First-principles data

The reaction InMe3 → InMe2* + Me* (InMe3 = trimethylindium) on bare TiN(100) (1.16 nm² cell) was studied in r2SCAN+rVV10 (remark: a structure isn't fully relaxed), where its In–C separation at the saddle point for the bond that breaks equals 2.92 Å, its minimum possible magnitude of the transition state's imaginary frequency equals 74 1/cm and its zero-point energy difference between the transition state and the separated reactants equals 0.00 eV.